* orthorhombic LaCo2AsN in Cmcm: DFT-PBEsol net magnetic moment 0.29 μB/atom
* cubic CoV in Pm-3m: DFT-HSE06 net magnetic moment 1.01 μB/atom